## CoPt [P4/nmm]
PBEsol+DMFT results
largest paramagnetic-state d-shell local moment at long times: 1.177 μB
largest instantaneous d-shell moment m_inst: 1.752 μB
effective mass enhancement: 2.757

## Ba5Mg [P4/mmm]
PBEsol results
remark: without LO-TO splitting
highest Γ-point phonon frequency: 160 cm⁻¹

## Al8P5As3 [Amm2], on the lattice of Al8P5Sb3
HSE06 results
transverse elastic wave velocity in the polycrystal: 4.179 km s⁻¹
θD from the mean sound velocity: 478.6 K

## ordered Cd0.2Hg0.4Zn0.4Se [R3m], R3m site ordering, fraction of unlike pairs = 25%
Stillinger-Weber (force field) results
energy relative to the R3m ordering with 0% unlike pairs: -0.174 meV per atom

## RuCoPbO6 [P312]
PET-OMat-S (machine-learned potential) results
elastic tensor component C44: 42.50 GPa
isotropic Poisson ratio (VRH): 0.241
longitudinal sound velocity vl (polycrystalline): 4.479 km s⁻¹
transverse elastic wave velocity in the polycrystal: 2.616 km s⁻¹
θD from the mean sound velocity: 371.9 K

## ZrSnSe2S2 [P-4], biaxially strained by +2.4% in the (110) plane
vdW-DF-C09 results
volume per atom: 28.2 Å3/atom

## Eu2H3F [P-3m1]
SevenNet-l3i5 (machine-learned potential) results
remark: without LO-TO splitting
highest Γ-point phonon frequency: 1237 cm⁻¹

## ordered VSe0.25S0.75Te [Cm]
rev-vdW-DF2 results
enthalpy of formation: -0.64 eV/atom

## Y4Sc3 [I4/mmm]
PBEsol results
lowest q = 0 optical phonon frequency ν_opt (minus sign if imaginary): 53.09 cm⁻¹

## Cu6ZnO8 [Fm-3m], under uniaxial strain of -1.5% in the [111] direction, other dimensions fixed
SevenNet-l3i5 (machine-learned potential) results
E(ε) − E(0): 1.590 meV per atom
tension-positive uniaxial stress: -2.725 GPa

## PbCu3Te2Se2 [Fmm2]
SevenNet-l3i5 (machine-learned potential) results
shear modulus (VRH average): 5.18 GPa
Young's modulus E in the Hill approximation: 14.99 GPa
isotropic Poisson ratio (VRH): 0.446
longitudinal sound velocity vl (polycrystalline): 2.879 km s⁻¹
transverse elastic wave velocity in the polycrystal: 0.899 km s⁻¹
θD from the mean sound velocity: 102.6 K

## TiNi2Ga [P4/mmm]
HSE06 results
elastic tensor component C13: 119.7 GPa
elastic tensor component C33: 233.8 GPa
elastic tensor component C44: 65.38 GPa
isotropic Poisson ratio (VRH): 0.329
longitudinal sound velocity vl (polycrystalline): 5.680 km s⁻¹
transverse elastic wave velocity in the polycrystal: 2.865 km s⁻¹

## C13H10N4S5 [C2], at 0.5 GPa
MS1 results
computed minimum vertical band gap: 0.635 eV

## NdCuGa3 [I4mm]
PBEsol results
enthalpy of formation: -0.53 eV/atom

## FePt2 [I41/amd], ferromagnetic order
PBEsol results
electronic DOS in a window of about ±0.4 eV centered on the Fermi energy: 0.861 states/eV per atom
spin polarization ratio near the Fermi energy: -27.51 %
maximum local spin moment: 3.033 μB

## HfFe4Pt [F-43m], uudd state
PBEsol+SOC results
computed Eg: 0.00 eV